{"formula": "Zr2Mo3N5", "sg": "No. 187", "xc": "HSE12s", "computed Eg [eV]": 0.0}
{"formula": "AlGa3S2Se4", "sg": "No. 8", "xc": "vdW-DF3-opt2", "computed Eg [eV]": 1.7}